With PW91, we obtain for FeCoB2 (space group I-4m2) a magnetic moment of 0.38 μB per atom.